Relaxed structures from a DFT study of Ge on Al's site at the perfect basal screw dislocation in AlN (P63mc)

They can include metastable forms and reference structures, such as a clean host or a free molecule. Learned potentials proposed many of the starting structures, and made any amorphous part.

The defect in the dipole's cell (Al287GeN288, charge +1), relaxed in r2SCAN:
576
Lattice="16.2484 -14.9327 1.5532 16.1962 14.9327 -1.5536 0 0 12.4276" pbc="T T T"
N 22.73 7.172 -0.655
Al 10.132 7.741 -0.599
Al 20.936 7.77 -0.48
N 20.94 9.667 -0.458
Al 11.936 10.198 -0.456
N 20.935 4.704 -0.374
Al 11.946 5.277 -0.385
N 11.931 7.179 -0.439
N 17.331 7.179 -0.368
Al 15.538 7.762 -0.361
N 15.537 9.659 -0.363
Al 17.333 10.251 -0.358
N 15.542 4.689 -0.28
Al 17.334 5.284 -0.293
N 17.324 12.147 -0.289
Al 15.537 12.737 -0.266
N 11.928 2.195 -0.162
Al 20.906 2.809 -0.226
N 17.32 2.198 -0.12
Al 15.531 2.791 -0.131
N 15.559 -0.295 0.12
Al 17.343 0.3 0.095
N 20.946 -0.306 0.184
Al 11.959 0.291 0.16
N 3.771 2.201 0.182
Al 29.061 2.798 0.177
N 17.352 -2.783 0.291
Al 15.558 -2.193 0.267
Al 22.698 0.331 0.251
N 25.411 2.166 0.332
N 11.963 -2.794 0.359
Al 20.947 -2.203 0.385
N 10.199 -0.304 0.352
Al 10.177 -2.189 0.503
Al 7.441 2.79 0.516
N 10.163 -5.267 0.625
Al 22.753 -4.682 0.626
N 22.75 -2.777 0.596
N 7.438 4.688 0.581
Al 25.448 5.282 0.606
N 26.386 -5.282 0.932
Al 6.537 -4.669 0.931
N 9.213 7.174 0.941
Al 23.644 7.77 0.873
N 6.523 -2.771 0.961
Ge 26.398 -2.192 1.046
Al 23.663 2.792 1.036
N 23.666 4.683 0.972
Al 9.223 5.268 0.955
N 20.027 7.185 1.091
Al 12.842 7.756 1.123
N 12.84 9.658 1.106
Al 20.029 10.253 1.113
N 28.165 -2.808 1.185
Al 4.733 -2.198 1.172
N 26.42 -0.327 1.185
N 9.177 2.192 1.236
N 12.85 4.69 1.195
Al 20.025 5.293 1.179
N 14.635 7.177 1.193
Al 18.232 7.769 1.177
N 18.233 9.665 1.187
Al 14.64 10.241 1.191
Al 6.48 0.326 1.304
N 18.235 4.695 1.268
Al 14.643 5.278 1.258
N 14.627 12.139 1.267
Al 18.229 12.738 1.272
N 4.718 -0.301 1.373
N 31.776 -0.3 1.434
Al 28.204 0.301 1.393
N 14.629 2.197 1.439
N 20.001 2.198 1.369
Al 12.841 2.793 1.377
Al 18.218 2.797 1.41
Al 1.121 0.3 1.459
N 14.647 -12.741 1.669
Al 18.239 -12.135 1.697
N 12.874 -0.299 1.729
N 18.251 -0.297 1.675
Al 14.653 0.296 1.655
Al 20.028 0.309 1.687
N 28.143 2.182 1.718
N 18.252 -10.237 1.841
N 14.66 -2.786 1.837
Al 18.252 -2.196 1.837
Al 4.679 2.806 1.778
N 12.87 -10.246 1.918
Al 14.663 -9.649 1.853
Al 20.044 -9.642 1.928
N 14.655 -7.755 1.916
Al 18.25 -7.163 1.932
N 18.255 -5.268 1.922
Al 14.658 -4.681 1.917
N 20.047 -2.787 1.939
Al 12.867 -2.195 1.884
Al 9.222 0.276 1.898
N 6.435 2.18 1.937
Al 26.375 2.808 1.891
N 20.046 -7.747 2.017
Al 12.862 -7.162 1.988
N 12.865 -5.272 2
Al 20.049 -4.685 1.996
N 23.735 -0.299 1.962
N 9.238 -2.774 2.102
N 26.378 4.685 2.112
Al 6.501 5.267 2.124
N 9.242 -7.756 2.171
Al 23.663 -7.181 2.235
N 23.676 -5.269 2.204
Al 9.249 -4.673 2.194
Al 23.646 -2.184 2.162
N 7.455 -5.262 2.46
Al 25.467 -4.726 2.469
N 25.467 -2.788 2.537
Al 7.455 -2.185 2.502
Al 22.729 5.276 2.537
N 22.73 7.173 2.451
Al 10.132 7.753 2.512
N 10.156 4.687 2.554
Al 20.936 7.77 2.627
N 20.94 9.667 2.649
N 3.822 -2.784 2.725
N 7.501 -0.29 2.712
N 22.662 2.172 2.72
N 20.935 4.704 2.733
Al 11.945 5.279 2.722
N 11.929 7.179 2.668
N 17.331 7.18 2.739
Al 15.537 7.764 2.747
N 15.536 9.66 2.743
Al 11.936 10.231 2.657
Al 17.333 10.251 2.749
Al 29.102 -2.194 2.8
Al 25.423 0.295 2.792
Al 10.152 2.798 2.778
N 15.542 4.689 2.826
Al 17.333 5.284 2.814
N 17.324 12.147 2.817
Al 15.536 12.735 2.843
N 29.092 -0.308 2.93
N 11.928 2.194 2.944
Al 20.904 2.808 2.881
N 2.023 -0.297 2.987
Al 3.806 0.31 2.975
Al 30.879 0.296 3.007
N 17.32 2.198 2.987
Al 15.531 2.791 2.976
N 17.338 -12.736 3.226
Al 15.553 -12.14 3.24
N 15.559 -0.295 3.227
Al 17.343 0.3 3.202
N 20.946 -0.308 3.29
Al 11.959 0.291 3.266
N 3.771 2.2 3.289
Al 29.06 2.797 3.289
N 15.56 -10.245 3.39
Al 17.352 -9.647 3.402
N 17.352 -2.784 3.398
Al 15.558 -2.193 3.374
Al 22.697 0.327 3.362
N 25.401 2.184 3.43
N 20.953 -10.227 3.481
Al 11.969 -9.642 3.498
N 11.953 -7.751 3.549
N 17.35 -7.753 3.477
Al 15.556 -7.163 3.47
N 15.559 -5.27 3.472
Al 17.352 -4.68 3.467
N 11.963 -2.794 3.466
Al 20.951 -2.205 3.495
N 10.199 -0.304 3.459
Al 20.954 -7.17 3.588
N 20.963 -5.269 3.567
Al 11.96 -4.685 3.561
Al 10.177 -2.19 3.61
Al 7.441 2.789 3.624
Al 10.158 -7.162 3.709
N 10.163 -5.267 3.732
Al 22.753 -4.685 3.736
N 22.756 -2.781 3.705
N 7.438 4.687 3.688
Al 25.447 5.28 3.714
N 22.75 -7.762 3.764
N 26.383 -5.272 4.037
Al 6.537 -4.669 4.038
N 9.213 7.172 4.047
Al 23.644 7.769 3.98
N 6.523 -2.771 4.068
Al 23.658 2.795 4.143
N 23.663 4.685 4.079
Al 9.223 5.269 4.061
Al 26.412 -2.191 4.185
N 20.027 7.185 4.197
Al 12.841 7.759 4.23
N 12.841 9.654 4.214
Al 20.029 10.253 4.22
N 28.184 -2.804 4.301
Al 4.732 -2.198 4.279
N 26.423 -0.313 4.304
N 9.177 2.191 4.343
N 12.85 4.689 4.302
Al 20.025 5.293 4.286
N 14.635 7.176 4.3
Al 18.232 7.769 4.284
N 18.233 9.665 4.293
Al 14.637 10.243 4.299
Al 6.48 0.325 4.411
N 18.235 4.695 4.374
Al 14.642 5.278 4.365
N 14.633 12.14 4.378
Al 18.228 12.738 4.379
N 4.718 -0.301 4.48
N 31.777 -0.301 4.54
Al 28.183 0.294 4.506
N 14.629 2.197 4.546
N 20 2.197 4.476
Al 12.841 2.792 4.484
Al 18.217 2.797 4.516
Al 1.12 0.299 4.566
N 14.647 -12.74 4.775
Al 18.239 -12.135 4.804
N 12.874 -0.299 4.836
N 18.251 -0.297 4.782
Al 14.653 0.296 4.762
Al 20.029 0.308 4.794
N 28.146 2.188 4.825
N 18.252 -10.237 4.948
N 14.66 -2.786 4.943
Al 18.252 -2.196 4.944
Al 4.68 2.806 4.885
N 12.87 -10.246 5.023
Al 14.663 -9.65 4.96
Al 20.044 -9.642 5.035
N 14.655 -7.756 5.023
Al 18.25 -7.163 5.039
N 18.255 -5.268 5.029
Al 14.658 -4.681 5.024
N 20.047 -2.787 5.046
Al 12.867 -2.195 4.991
Al 9.222 0.275 5.005
N 6.434 2.179 5.044
Al 26.374 2.802 5
N 20.045 -7.748 5.124
Al 12.862 -7.163 5.096
N 12.865 -5.272 5.108
Al 20.049 -4.685 5.104
N 23.73 -0.296 5.059
N 9.238 -2.774 5.209
N 26.377 4.683 5.219
Al 6.502 5.268 5.231
N 9.242 -7.757 5.278
Al 23.666 -7.176 5.343
N 23.676 -5.27 5.311
Al 9.248 -4.673 5.301
Al 23.673 -2.191 5.277
N 7.455 -5.263 5.567
Al 25.467 -4.692 5.579
Al 7.455 -2.186 5.61
Al 22.728 5.276 5.644
N 22.729 7.173 5.558
Al 10.133 7.756 5.616
N 25.458 -2.787 5.663
N 10.156 4.685 5.66
Al 20.935 7.77 5.734
N 3.821 -2.784 5.832
N 7.501 -0.291 5.819
N 22.66 2.174 5.825
N 20.934 4.704 5.839
Al 11.944 5.279 5.828
N 11.929 7.177 5.775
N 17.331 7.179 5.846
N 20.939 9.667 5.756
Al 11.937 10.233 5.761
Al 29.094 -2.202 5.891
Al 25.444 0.276 5.878
Al 10.153 2.797 5.885
N 15.542 4.689 5.933
Al 17.333 5.284 5.92
Al 15.537 7.763 5.852
N 15.537 9.659 5.85
Al 17.332 10.251 5.856
N 17.325 12.148 5.925
Al 15.536 12.735 5.949
N 29.094 -0.308 6.038
Al 20.904 2.808 5.987
N 2.023 -0.297 6.094
Al 3.806 0.31 6.082
Al 30.875 0.294 6.114
N 11.928 2.193 6.051
N 17.32 2.197 6.094
Al 15.531 2.791 6.082
N 17.338 -12.736 6.333
Al 15.553 -12.14 6.347
N 15.559 -0.295 6.334
Al 17.343 0.3 6.309
N 20.946 -0.305 6.396
Al 11.959 0.29 6.373
N 3.771 2.2 6.396
Al 29.06 2.794 6.395
N 15.56 -10.245 6.497
Al 17.352 -9.647 6.509
N 17.352 -2.784 6.505
Al 15.558 -2.193 6.48
Al 22.702 0.326 6.463
N 25.401 2.181 6.539
N 20.953 -10.227 6.588
Al 11.968 -9.646 6.605
N 17.35 -7.753 6.584
Al 15.556 -7.164 6.577
N 15.559 -5.27 6.579
Al 17.352 -4.68 6.574
N 11.963 -2.794 6.572
Al 20.952 -2.203 6.601
N 10.199 -0.305 6.566
N 11.953 -7.753 6.656
Al 20.955 -7.169 6.695
N 20.963 -5.269 6.674
Al 11.96 -4.685 6.668
Al 10.177 -2.19 6.717
Al 7.441 2.789 6.73
Al 10.158 -7.163 6.816
N 10.163 -5.267 6.839
Al 22.754 -4.68 6.84
N 22.746 -2.778 6.814
N 7.438 4.687 6.795
Al 25.447 5.278 6.821
N 22.75 -7.762 6.871
N 26.386 -5.274 7.145
Al 6.536 -4.669 7.145
Al 23.644 7.769 7.087
N 6.523 -2.771 7.174
Al 23.662 2.794 7.244
N 23.663 4.685 7.186
Al 9.223 5.268 7.166
N 9.214 7.171 7.153
Al 26.399 -2.202 7.269
N 20.026 7.185 7.304
Al 12.842 7.758 7.334
N 12.843 9.653 7.321
Al 20.029 10.253 7.327
N 28.183 -2.805 7.41
Al 4.732 -2.198 7.385
N 26.423 -0.317 7.415
N 9.177 2.191 7.45
N 12.85 4.688 7.408
Al 20.025 5.293 7.393
N 14.635 7.175 7.407
Al 18.232 7.769 7.39
N 18.233 9.665 7.4
Al 14.639 10.243 7.404
Al 6.48 0.325 7.518
N 18.235 4.695 7.481
Al 14.643 5.277 7.471
N 14.634 12.139 7.486
Al 18.228 12.737 7.487
N 4.718 -0.301 7.587
N 31.777 -0.3 7.648
Al 28.182 0.287 7.609
N 19.999 2.198 7.583
Al 12.841 2.791 7.59
Al 18.217 2.797 7.623
Al 1.12 0.299 7.673
N 14.629 2.197 7.653
N 14.648 -12.741 7.883
Al 18.239 -12.136 7.911
N 12.874 -0.299 7.943
N 18.25 -0.297 7.889
Al 14.653 0.296 7.869
Al 20.029 0.309 7.899
N 28.147 2.186 7.934
Al 4.679 2.806 7.992
N 12.87 -10.247 8.131
N 18.253 -10.237 8.055
Al 14.663 -9.65 8.067
Al 20.044 -9.642 8.142
N 14.655 -7.756 8.13
Al 18.25 -7.163 8.146
N 18.255 -5.268 8.136
Al 14.658 -4.681 8.131
N 14.66 -2.786 8.05
Al 12.867 -2.195 8.098
Al 18.251 -2.195 8.05
Al 9.221 0.275 8.112
Al 26.374 2.799 8.104
N 20.045 -7.748 8.231
Al 12.862 -7.164 8.202
N 12.865 -5.273 8.214
Al 20.049 -4.684 8.21
N 20.045 -2.787 8.153
N 23.728 -0.299 8.167
N 6.434 2.179 8.151
N 9.238 -2.774 8.316
N 26.376 4.681 8.327
Al 6.502 5.269 8.337
N 9.242 -7.758 8.385
Al 23.666 -7.175 8.448
N 23.677 -5.269 8.418
Al 9.249 -4.673 8.408
Al 23.674 -2.192 8.377
N 7.455 -5.263 8.674
Al 25.469 -4.691 8.682
Al 7.455 -2.186 8.716
Al 22.728 5.276 8.75
N 22.73 7.173 8.665
Al 10.134 7.751 8.718
N 25.46 -2.786 8.784
N 10.156 4.686 8.767
Al 20.936 7.77 8.841
N 3.822 -2.784 8.939
N 7.501 -0.291 8.926
N 22.66 2.175 8.931
N 20.934 4.704 8.947
Al 11.945 5.277 8.934
N 11.931 7.177 8.881
N 20.939 9.667 8.863
Al 11.94 10.23 8.864
Al 29.096 -2.204 8.986
Al 25.444 0.274 8.971
Al 10.152 2.797 8.991
N 15.542 4.689 9.04
Al 17.334 5.284 9.028
N 17.332 7.179 8.953
Al 15.538 7.762 8.958
N 15.537 9.659 8.958
Al 17.333 10.25 8.963
N 17.324 12.147 9.033
N 29.094 -0.309 9.147
Al 20.903 2.809 9.093
Al 15.536 12.733 9.055
N 2.023 -0.297 9.201
Al 3.806 0.31 9.189
Al 30.875 0.293 9.219
N 11.928 2.194 9.158
N 17.321 2.198 9.201
Al 15.531 2.79 9.189
N 17.339 -12.736 9.44
N 15.559 -0.295 9.441
Al 17.343 0.3 9.416
Al 15.553 -12.141 9.454
N 20.945 -0.305 9.503
Al 11.959 0.291 9.48
N 3.771 2.201 9.503
Al 29.061 2.794 9.499
N 15.56 -10.245 9.605
Al 17.352 -9.648 9.616
N 17.351 -2.783 9.612
Al 15.557 -2.193 9.587
Al 22.699 0.329 9.562
N 20.953 -10.227 9.695
Al 11.968 -9.647 9.712
N 17.35 -7.753 9.691
Al 15.556 -7.164 9.684
N 15.559 -5.27 9.686
Al 17.352 -4.679 9.68
N 11.963 -2.794 9.68
Al 20.95 -2.202 9.706
N 10.199 -0.304 9.673
N 25.401 2.178 9.651
N 11.953 -7.754 9.763
Al 20.954 -7.169 9.801
N 20.964 -5.268 9.781
Al 11.96 -4.686 9.775
Al 10.177 -2.19 9.824
Al 7.441 2.79 9.837
Al 10.158 -7.164 9.923
N 10.163 -5.268 9.946
Al 22.754 -4.68 9.944
N 22.749 -2.777 9.922
N 7.438 4.688 9.901
Al 25.447 5.279 9.926
N 22.751 -7.761 9.977
Al 23.644 7.769 10.194
N 26.388 -5.276 10.252
Al 6.537 -4.67 10.252
N 6.523 -2.771 10.282
Al 23.661 2.796 10.348
N 23.663 4.686 10.292
Al 9.223 5.268 10.273
N 9.214 7.174 10.259
Al 26.415 -2.194 10.352
N 20.027 7.185 10.412
Al 12.843 7.753 10.439
N 12.842 9.652 10.428
Al 20.029 10.253 10.434
N 28.187 -2.806 10.514
Al 4.732 -2.198 10.493
N 26.422 -0.317 10.524
N 12.85 4.689 10.516
Al 20.025 5.293 10.5
N 14.636 7.175 10.513
Al 18.232 7.769 10.498
N 18.233 9.664 10.508
Al 14.64 10.239 10.511
Al 6.48 0.326 10.625
N 9.177 2.193 10.557
N 18.235 4.695 10.589
Al 14.644 5.277 10.578
N 14.628 12.137 10.596
Al 18.229 12.738 10.594
N 4.718 -0.301 10.694
Al 28.182 0.291 10.71
N 20.001 2.199 10.691
Al 12.841 2.792 10.697
Al 18.218 2.797 10.731
N 31.776 -0.302 10.756
Al 1.12 0.299 10.78
N 14.629 2.197 10.76
N 14.649 -12.741 10.99
Al 18.239 -12.136 11.018
N 12.874 -0.299 11.05
N 18.251 -0.296 10.996
Al 14.653 0.296 10.976
Al 20.029 0.309 11.006
N 28.148 2.186 11.041
Al 4.679 2.806 11.098
N 12.87 -10.247 11.238
N 18.253 -10.237 11.162
Al 14.663 -9.65 11.173
Al 20.044 -9.642 11.248
N 14.655 -7.756 11.237
N 18.255 -5.268 11.242
Al 14.657 -4.681 11.238
N 14.66 -2.786 11.157
Al 12.867 -2.195 11.205
Al 18.251 -2.195 11.157
Al 9.221 0.276 11.219
Al 26.378 2.803 11.209
N 20.046 -7.747 11.338
Al 12.862 -7.164 11.309
Al 18.25 -7.163 11.252
N 12.865 -5.273 11.321
Al 20.049 -4.684 11.316
N 20.045 -2.786 11.259
N 23.727 -0.299 11.28
N 6.435 2.18 11.257
N 9.238 -2.774 11.423
N 26.376 4.682 11.435
Al 6.501 5.268 11.444
N 9.242 -7.758 11.492
N 23.68 -5.264 11.525
Al 9.249 -4.673 11.515
Al 23.656 -2.183 11.482
Al 23.665 -7.177 11.554
N 7.455 -5.263 11.781
Al 25.475 -4.724 11.789
Al 7.455 -2.185 11.823
N 25.485 -2.79 11.896
N 10.156 4.689 11.875
Al 22.73 5.275 11.857
N 3.822 -2.784 12.046
N 7.501 -0.29 12.032
N 22.665 2.175 12.041
Al 29.103 -2.198 12.071
Al 25.428 0.299 12.051
Al 10.152 2.798 12.098
N 2.023 -0.297 12.308
N 29.091 -0.312 12.254
Al 3.806 0.31 12.296
Al 30.878 0.295 12.325
N 17.338 -12.736 12.548
Al 15.553 -12.141 12.56
N 15.56 -10.245 12.712
Al 17.352 -9.647 12.722
N 20.953 -10.227 12.802
Al 11.968 -9.645 12.818
N 17.35 -7.753 12.797
Al 15.556 -7.163 12.791
N 15.559 -5.27 12.792
Al 17.352 -4.679 12.787
N 11.953 -7.753 12.87
Al 20.954 -7.169 12.908
N 20.964 -5.268 12.887
Al 11.96 -4.685 12.882
Al 10.158 -7.162 13.029
N 22.751 -7.761 13.083
